Simulation summary

ωB97M-V//r2SCAN+rVV10 predicts that the reaction OH* + iPrOH → OiPr* + H2O (iPrOH = isopropanol) on a-Al<sub>2</sub>O<sub>3</sub> slab with 7.2 surface OH per nm² (1.11 nm² surface unit cell) (remark: not checked against measurements; one patch of a glass that a learned potential made; the slab has a lower form) has a reaction energy to the adsorbed products, relative to the separated reactants of -0.69 eV, a net reaction energy with reactants and products at infinite separation of -0.14 eV and an energy of desorption of the volatile product of 0.55 eV.